Simulation summary

Task: estimate the r²SCAN result for tetragonal BeMnO2 (I-42d, tetragonal) (remark: not the ground state; doubtful).
Answer: orientationally averaged effective hole mass (harmonic average) 2.817 mₑ

Task: estimate the r²SCAN result for Mg2VO3 (Immm) (-1% uniaxial strain along [010]) (remark: doubtful).
Answer: orientationally averaged effective hole mass (harmonic average) 3.184 mₑ

Q: What does AK13 give for monoclinic SnGeS2Se2 (Cm, monoclinic) (remark: doubtful)?
A: The orientationally averaged effective hole mass (harmonic average) is 0.890 mₑ.

Q: What does GGA-PBEsol give for orthorhombic Mg2CdS2Te (Cmc21, orthorhombic) (+1.5% biaxial strain in the (001) plane) (remark: doubtful)?
A: The orientationally averaged effective hole mass (harmonic average) is 1.740 mₑ.

Task: estimate the GGA-PBEsol result for tetragonal BaTi2SnO6 (P4/mmm, tetragonal) (remark: doubtful).
Answer: orientationally averaged effective hole mass (harmonic average) 0.824 mₑ

Q: What does r²SCAN+D3(BJ) give for triclinic C4H10Se (P1, triclinic) (+1% biaxial strain in the (010) plane)?
A: The orientationally averaged effective hole mass (harmonic average) is 4.047 mₑ.

Q: What does rVV10 give for orthorhombic GeI3F (Pnma, orthorhombic) (at 4.5 GPa)?
A: The orientationally averaged effective hole mass (harmonic average) is 0.630 mₑ.

Q: What does GGA-PBEsol give for tetragonal ZrTiGe2O8 (I-4, tetragonal) (-1.2% biaxial strain in the (001) plane) (remark: doubtful)?
A: The orientationally averaged effective hole mass (harmonic average) is 1.535 mₑ.